{"formula": "iridium monosilicide", "sg": "No. 62", "case": "Mo_i diffusion, b is the shortest and c the longest lattice vector", "xc": "r²SCAN", "q_Bader(Mo) at the transition state [e]": 0.76, "local magnetic moment on Mo in the transition state [μB]": 0.11, "transition-state relaxation volume [Å3]": 21.3, "closest Mo-Si contact in the saddle-point configuration [Å]": 2.38, "closest Mo-Ir contact in the saddle-point configuration [Å]": 2.47}
{"formula": "single interstitial Mo atom in a-SrTiO3", "case": "q = +4, mean over supercells", "xc": "r²SCAN", "remark": "a learned potential made the glass; a saddle is unconfirmed", "Bader charge of molybdenum (Mo) at the saddle point of the diffusion hop [e]": 2.17, "total magnetisation at the diffusion saddle point [μB]": 2, "distance from Mo to its nearest atom at the transition state of migration [Å]": 1.85, "deformation energy of the glass at the diffusion transition state [eV]": 13.16}